Simulation summary

- Nb on Mo's site beside N on S's site in free-standing monolayer 2H-MoS2: HSE06 (remark: not checked against measurements) binding energy (positive if they attract) (between neutral defects) 0.42 eV